[rev-vdW-DF2] Si(CH3)2(OC(CF3)(CHC(CF3)(O)))* on Ru(0001): net adsorbate charge (Bader partitioning of the electron density) = -0.92 e, change in work function due to adsorption of one adsorbate per 1.59 nm² = -0.19 eV, highest harmonic wavenumber of the adsorbate = 3067 cm-1
[rev-vdW-DF2] SiH3SiH adsorbed on Si-terminated TiSi(210) (axes b < c < a): net adsorbate charge (Bader partitioning of the electron density) = -0.69 e, change in work function due to adsorption of one adsorbate per 0.97 nm² = 0.28 eV, highest harmonic wavenumber of the adsorbate = 2064 cm-1
[rev-vdW-DF2] CH2N adsorbed on Al/Sc-terminated Al3Sc(111): net adsorbate charge (Bader partitioning of the electron density) = -1.50 e, change in work function due to adsorption of one adsorbate per 1.16 nm² = -0.12 eV, highest harmonic wavenumber of the adsorbate = 3073 cm-1
[r2SCAN+rVV10] CHF3 adsorbed on hydroxylated monoclinic ZrO2(-111), with 4.5 bridging OH per nm², coverage 0.75 per nm², intact: Bader net charge on the adsorbed molecule or its fragments = -0.03 e, shift in the local vacuum level above the surface upon adsorption = 0.03 eV